Simulation summary

[HSE] IGZO (R3m, rhombohedral), Mg_Zn defect (remark: this charge state isn't settled): shortest Mg–O separation, defect charge +2 = 1.92 Å, Δr(Mg) from the lattice site, q = +2 = 0.38 Å, shortest Mg–O separation, defect charge 0 = 1.99 Å, Δr(Mg) from the lattice site, q = 0 = 0.07 Å
[HISS] peroxide O-O bond arising from self-trapping of holes (net charge +2) in amorphous In-Ga-Zn-O with [In]:[Ga]:[Zn] = 1:1:2, mean over sites at the top of the valence band, Fermi level at the conduction band minimum, against the perfect film (remark: a learned potential made the glass; not checked against measurements, and a related check on crystals missed): E_form, charge state +2 = 4.67 eV
[ωB97M-V//ωB97X-D3(BJ)] gas-phase ion-pair formation e⁻ + GaEt2 → GaEt⁺ + C2H5⁻ + e⁻ (remark: not checked against measurements): thermochemical onset at 0 K = 8.81 eV
[r²SCAN] nickel monosilicide (Pnma, orthorhombic), Sn_Si defect: relaxation volume V_rel calculated with a supercell of 192 lattice sites = 9.6 Å³, shortest defect–Ni distance = 2.44 Å, Δr(Sn), displacement of the defect atom from the site centre = 0.10 Å, Q_Bader(Sn), defect atom = 0.60 e
[B3LYP-D4/C-PCM with no outer waters] aqueous [Nb(O2)3(H2O)]⁻ ion, roughly capped octahedral, singlet, ligand bound by 6 O; ligand, in any protonation state: peroxide: largest harmonic wavenumber = 3795 1/cm
[optB88-vdW//rev-vdW-DF2] Al(CH3)Br2 surface species on an Al3Ti(110) slab with aluminum termination (remark: the same calculation in rev-vdW-DF2 missed its lab check): ΔE_ads (negative for stable adsorption) = -1.85 eV, reaction energy to form it from solid aluminum and gaseous HBr, CH4 and H2 = -3.60 eV
[ωB97M-V/SMD//B3LYP-D4] fifth transition state in the aqueous cleavage of the Ge-O bond of Ge(OH)F2-OGe(OH)3 (a cluster model of GeO2) by OH⁻, 3 further explicit waters, etchant at 1 mol/L, associative path; at this point: 2 H transfers: WBI of the Ge–O bond to the leaving group = 0.43, charge of the central Ge in Knizia's intrinsic atomic orbital scheme = 1.73 e, leaving-oxygen IAO charge = -0.88 e
[r2SCAN with a full core hole] amorphous In-Ga-Zn oxide (In:Ga:Zn = 3:1:1), O atom (neighbours Ga at 1.87 Å (which has 4 O), In at 2.13 Å (5 O), In at 2.16 Å (5 O)), defect-free, quenched sample 4, 1 eV broadening, energy scale calibrated to ZnO's measured peak (remark: such values missed their lab check; a learned potential made the glass): E_onset (O K-edge, σ = 0.25 Mb) = 532.13 eV, intensity-weighted mean energy of the O K-edge absorption (528–548 eV) = 538.64 eV, X-ray absorption peak energy E_p (O K edge, 1st of 3 peaks) = 534.3 eV, E_peak (O K-edge XAS, 2nd of 3 peaks) = 540.6 eV, hν at O K-edge XAS peak 3 of 3 = 547.3 eV
[ωB97M-V//PBE0-D3(BJ)] gas-phase reaction Ta(NtBu)(NEt2)3 + H2O → Ta(NtBu)(NEt2)2(OH) + HNEt2 (remark: not checked against measurements): reaction enthalpy at 298 K = -50.4 kJ mol⁻¹, ΔG_rxn at 298 K and 1 bar = -64 kJ mol⁻¹, ΔG_rxn at 500 K and 1 bar = -76 kJ mol⁻¹, ΔG_rxn at 700 K and 1 bar = -88 kJ mol⁻¹
[r2SCAN ΔSCF on r2SCAN+rVV10 geometries] bare W(110), surface W atom (bonded to H and 10 W, and to N of the adsorbate; 0.1 Å above the adsorbate-free surface's top heavy atom) beside the adsorbed product of the step aniline → NHPh* + H* (aniline dissociates at a bond to H), coverage 0.88 per nm² (remark: its lab check passed, but had no case like this; the product may have lower forms): E_B(W 4f7/2) (E_F = 0, calibrated to one experimental line) = 31.41 eV, XPS chemical shift of W 4f7/2 from the substrate component = 0.02 eV, ΔBE_initial(W 4f7/2) vs. substrate peak = 0.18 eV, W 4f7/2 XPS shift due to final-state effects, measured from the substrate's own peak = -0.16 eV
[LDA] polar orthorhombic (Pca21) Hf0.5Zr0.5O2 with Ce on 6.25% of the cation sites, (111) film at -3% biaxial strain, one quasi-random Hf15Zr15Ce2O64 cell, uniform polarization reversal with the polar and spacer layers swapping roles (remark: the same calculation in r2SCAN+rVV10 missed its lab check; real films switch at far lower fields): intrinsic coercive field from max. dE/dP along the path, forward switching = 7.4 MV/cm, intrinsic E_c from the steepest slope of the path (backward) = 8.3 MV/cm
[r2SCAN+rVV10//rev-vdW-DF2] *CH3CCHC(CH3)O + *O → *CH3CCHC(CH2)O + *OH on Mo(110) (remark: the same calculation in rev-vdW-DF2 missed its lab check): E_a relative to separately adsorbed reactants = 1.42 eV
[PBEsol + Boltzmann transport with a constant mean free path] RhPb (P6/mmm), r2SCAN structure (remark: the same calculation in r2SCAN missed its lab check; so anisotropic that a polycrystal's value can lie far from the mean): apparent carrier conc. n_Hall at 295 K (from magnitude of avg. R_H) = 0.821 ×10²² cm⁻³
[transition-state theory on RPBE with r2SCAN+rVV10's prefactor] a single Al adatom on one layer of pseudomorphic Al on Ru(0001) (remark: not checked against measurements; the added element's arrangement is assumed): single-path hopping rate in the most favourable direction at 25 °C = 2.4e+09 s⁻¹, single-path hopping rate in the most favourable direction at 100 °C = 1.2e+10 s⁻¹, single-path hopping rate in the most favourable direction at 250 °C = 7.4e+10 s⁻¹, single-path hopping rate in the most favourable direction at 400 °C = 2e+11 s⁻¹
[r²SCAN] polar Pca2₁ phase of HfO2 with 3.12 cat.% Sr and compensating vacancies on 1.56% of O sites, (111) film at -2% biaxial strain, one quasi-random Hf31SrO63 cell, uniform polarization reversal with the polar and spacer layers swapping roles (remark: the same calculation in r2SCAN+rVV10 missed its lab check; real films switch at far lower fields): intrinsic coercive field from max. dE/dP along the path, forward switching = 18.6 MV/cm, intrinsic E_c from the steepest slope of the path (backward) = 8.1 MV/cm
[r2SCAN+rVV10] cubic zinc-blende AlN with Ge substituted on 18.8% of the cation sites and 6.25% of the cation sites left vacant for charge compensation, stress-free, one quasi-random Al36Ge9N48 cell (remark: not checked against measurements): energy referenced to the wurtzite polymorph = 55.6 meV per formula unit